Simulation summary

When Hf2Nb2CN3 in Pm, no. 6 (under biaxial strain of -0.75% in the (001) plane) is calculated with GGA-PBEsol, the density of states N(E) averaged over approximately E_F ± 0.2 eV is 0.313 states/eV per atom, the total energy per atom referenced to zero strain is 2.176 meV/atom and the average in-plane normal stress (+ tensile, − compressive) is -4.095 GPa. When ruthenium palladium nickel germanide (RuPdNi2Ge4) in Pm, no. 6 (under biaxial strain of +1.5% in the (001) plane) is calculated with r²SCAN, the density of states N(E) averaged over approximately E_F ± 0.2 eV is 0.361 states/eV per atom, the total energy per atom referenced to zero strain is 4.466 meV/atom and the average in-plane normal stress (+ tensile, − compressive) is 3.320 GPa. We ran GGA-PBEsol on intermetallic Ag5AuSn2 in Pmm2, no. 25 (same cell size and shape as Ag5CuSn2) and found that its density of states N(E) averaged over approximately E_F ± 0.2 eV is 0.289 states/eV per atom. When hafnium molybdenum nitride (HfMoN2) in P-6m2, no. 187 (+1.6% strain along [1-100], no Poisson relaxation) is calculated with r²SCAN, the density of states N(E) averaged over approximately E_F ± 0.2 eV is 0.427 states/eV per atom. We ran r²SCAN+rVV10 on ruthenium nickel silicide (RuNi3Si2) in P-3m1, no. 164 (remark: doubtful: the average over energy may be far from the value at the Fermi level itself, and can even change the other way) and found that its density of states N(E) averaged over approximately E_F ± 0.2 eV is 0.573 states/eV per atom. When lanthanum palladium germanide (LaPd2Ge3) in P6/mmm, no. 191 is calculated with GGA-PBEsol, the density of states N(E) averaged over approximately E_F ± 0.2 eV is 0.408 states/eV per atom. When lithium iron cobalt phosphide (Li2FeCoP2) in P-4m2, no. 115 (under biaxial strain of +0.5% in the (001) plane) is calculated with GGA-PBE (remark: doubtful: the average over energy may be far from the value at the Fermi level itself, and can even change the other way), the density of states N(E) averaged over approximately E_F ± 0.2 eV is 0.239 states/eV per atom. When ordered TaSi0.5Ge0.5 in Pmmm, no. 47 is calculated with WC, the density of states N(E) averaged over approximately E_F ± 0.2 eV is 0.447 states/eV per atom. When La2CuZrS6 in Fm-3m (on the lattice of La2CuTiS6) is calculated with GGA-PBE, the density of states N(E) averaged over approximately E_F ± 0.2 eV is 0.271 states/eV per atom. When cadmium tin diphosphide in P3m1, no. 156 (+1% [11-20] uniaxial strain) is calculated with GGA-PBE, the density of states N(E) averaged over approximately E_F ± 0.2 eV is 0.134 states/eV per atom, the total energy per atom referenced to zero strain is 0.506 meV/atom and the tension-positive uniaxial stress is 0.565 GPa. When ordered HgS0.2Te0.8 in R3m, no. 160 is calculated with GGA-PBEsol (remark: doubtful), the density of states N(E) averaged over approximately E_F ± 0.2 eV is 0.053 states/eV per atom. When SrCoNO2 in P4/mmm, no. 123 is calculated with LDA, the density of states N(E) averaged over approximately E_F ± 0.2 eV is 0.763 states/eV per atom, the near-E_F spin polarization is -32.73 % and the highest spin magnetic moment among all atomic sites is 0.322 Bohr magnetons. We ran GGA-PBE on intermetallic Fe2Co3Ni3 in P4mm, no. 99 and found that its density of states N(E) averaged over approximately E_F ± 0.2 eV is 0.762 states/eV per atom, its near-E_F spin polarization is -58.22 % and its highest spin magnetic moment among all atomic sites is 2.728 Bohr magnetons. We ran LDA on MoSbI in P-6m2 (at 1.5 GPa) and found that its density of states N(E) averaged over approximately E_F ± 0.2 eV is 0.931 states/eV per atom. We ran GGA-PBEsol on scandium iridium silicide (ScIrSi3) in I4mm, no. 107 (+4.5% strain along [110], no Poisson relaxation) and found that its density of states N(E) averaged over approximately E_F ± 0.2 eV is 0.320 states/eV per atom, its total energy per atom referenced to zero strain is 15.81 meV/atom and its tension-positive uniaxial stress is 6.922 GPa. We ran rev-vdW-DF2 on ordered In0.5Ga0.5Sb0.75As0.25 in R3m, no. 160 and found that its density of states N(E) averaged over approximately E_F ± 0.2 eV is 0.042 states/eV per atom. We ran r²SCAN+rVV10 on intermetallic Mn2GaAl2Pb in P4mm, no. 99 and found that its density of states N(E) averaged over approximately E_F ± 0.2 eV is 0.534 states/eV per atom, its near-E_F spin polarization is -31.84 % and its highest spin magnetic moment among all atomic sites is 3.193 Bohr magnetons. When copper mercury zinc oxide (CuHgZnO3) in Cm, no. 8 (under 8 GPa) is calculated with GGA-PBEsol, the density of states N(E) averaged over approximately E_F ± 0.2 eV is 0.216 states/eV per atom. When ordered Ta0.5Nb0.5N in P3m1, no. 156 is calculated with GGA-PBEsol, the density of states N(E) averaged over approximately E_F ± 0.2 eV is 0.254 states/eV per atom and the average Fermi velocity is 3.286 10⁵ m/s. When NiAs-type MoN in P63/mmc (-2.4% uniaxial strain along [0001]) is calculated with LDA, the density of states N(E) averaged over approximately E_F ± 0.2 eV is 0.435 states/eV per atom, the average Fermi velocity is 7.161 10⁵ m/s, the total energy per atom referenced to zero strain is 12.42 meV/atom and the tension-positive uniaxial stress is -17.66 GPa. When intermetallic Nb2Ru4CuAl3 in Amm2, no. 38 (under biaxial strain of -0.8% in the (010) plane) is calculated with r²SCAN, the density of states N(E) averaged over approximately E_F ± 0.2 eV is 0.498 states/eV per atom, the total energy per atom referenced to zero strain is 2.097 meV/atom and the average in-plane normal stress (+ tensile, − compressive) is -2.881 GPa. We ran LDA on barium cobalt tantalum oxide (Ba2CoTaO6) in P4/mmm, no. 123 and found that its density of states N(E) averaged over approximately E_F ± 0.2 eV is 0.382 states/eV per atom, its near-E_F spin polarization is -61.48 % and its highest spin magnetic moment among all atomic sites is 1.894 Bohr magnetons. We ran LDA on ordered Cs0.5Rb0.5 in P4/mmm, no. 123 and found that its density of states N(E) averaged over approximately E_F ± 0.2 eV is 0.996 states/eV per atom and its average Fermi velocity is 4.520 10⁵ m/s. We ran GGA-PBEsol on RbNb2O5 in Cmmm (-2.25% biaxial strain in the (001) plane) and found that its density of states N(E) averaged over approximately E_F ± 0.2 eV is 0.183 states/eV per atom, its total energy per atom referenced to zero strain is 20.03 meV/atom and its average in-plane normal stress (+ tensile, − compressive) is -11.59 GPa. When CaSnO2Se in Amm2 is calculated with LDA (remark: doubtful), the density of states N(E) averaged over approximately E_F ± 0.2 eV is 0.070 states/eV per atom. We ran GGA-PBE on FeCo2NiB4 in Pm (at 16 GPa) (remark: doubtful) and found that its density of states N(E) averaged over approximately E_F ± 0.2 eV is 0.254 states/eV per atom. We ran r²SCAN+SOC on In2CN in P4/mmm, no. 123 (same cell size and shape as Zr2CN) and found that its density of states N(E) averaged over approximately E_F ± 0.2 eV is 0.411 states/eV per atom and its average Fermi velocity is 5.494 10⁵ m/s. We ran GGA-PBE on HgSnAsBi in R3m, no. 160 (under 2 GPa) and found that its density of states N(E) averaged over approximately E_F ± 0.2 eV is 0.427 states/eV per atom. We ran PW91 on intermetallic Al2W3 in C2/m, no. 12 and found that its density of states N(E) averaged over approximately E_F ± 0.2 eV is 0.395 states/eV per atom. When titanium palladium silicide (TiPdSi2) in Pmn2_1, no. 31 (under biaxial strain of -4.5% in the (001) plane) is calculated with GGA-PBE, the density of states N(E) averaged over approximately E_F ± 0.2 eV is 0.447 states/eV per atom, the total energy per atom referenced to zero strain is 50.05 meV/atom and the average in-plane normal stress (+ tensile, − compressive) is -12.28 GPa. We ran GGA-PBEsol on iron nickel boride (FeNiB2) in P2_1/m, no. 11 (-0.8% [001] uniaxial strain) (remark: doubtful) and found that its density of states N(E) averaged over approximately E_F ± 0.2 eV is 0.361 states/eV per atom. When hafnium platinum silicide (HfPtSi2) in Pmmm, no. 47 (same cell size and shape as TiPtSi2) is calculated with GGA-PBE, the density of states N(E) averaged over approximately E_F ± 0.2 eV is 0.448 states/eV per atom and the average Fermi velocity is 6.038 10⁵ m/s.